Ni3Au6Sn2Bi (space group P3m1)
functional: WC
mean density of states in a window of roughly ±0.4 eV centred on E_F: 0.527 states/eV per atom

Ga6NSb5 (space group P3m1)
functional: HSE06
mean density of states in a window of roughly ±0.4 eV centred on E_F: 0.082 states/eV per atom

GeSn3S6Te2 (space group P3m1), [11-20]–[1-100] shear strain: +1.12%
functional: vdW-DF-cx
remark: doubtful: the average over energy may be far from the value at the Fermi level itself, and can even change the other way
mean density of states in a window of roughly ±0.4 eV centred on E_F: 0.267 states/eV per atom

VCoGe (space group Pnma), +1% isotropic strain within the (100) plane
functional: PBEsol
mean density of states in a window of roughly ±0.4 eV centred on E_F: 0.966 states/eV per atom
strain-induced change in total energy: 2.688 meV per atom
⟨σ_∥⟩ (tension positive): 3.359 GPa

HfMo6P4 (space group P-6m2)
functional: PBEsol
mean density of states in a window of roughly ±0.4 eV centred on E_F: 0.664 states/eV per atom
shear modulus (VRH average): 74.50 GPa
aggregate Young's modulus Y (VRH): 203.2 GPa
elastic constant C11: 348.2 GPa
elastic constant C12: 265.2 GPa
elastic constant C13: 170.9 GPa

NbTaW4CN5 (space group Pm)
functional: rev-vdW-DF2
mean density of states in a window of roughly ±0.4 eV centred on E_F: 0.370 states/eV per atom

CuPt-ordered InAs0.5Sb0.5
functional: r2SCAN
mean density of states in a window of roughly ±0.4 eV centred on E_F: 0.053 states/eV per atom

Cd5NiO6 (space group P31m)
functional: r2SCAN
mean density of states in a window of roughly ±0.4 eV centred on E_F: 0.207 states/eV per atom
spin polarization near E_F: -81.37 %
maximum site-projected spin moment: 1.735 μ_B